scalar-relativistic ωB97M-V predicts that an isolated pair of neutral Co and Tl atoms (lowest electronic state found, classical scattering by the repulsive part of the potential, by centre-of-mass energy) (remark: not checked against measurements) has a momentum-transport cross section for collisions at 100 eV of 4.73 Å², a momentum-transport cross section for collisions at 300 eV of 2.97 Å², a momentum-transport cross section for collisions at 1000 eV of 1.66 Å² and a momentum-transport cross section for collisions at 3000 eV of 0.922 Å².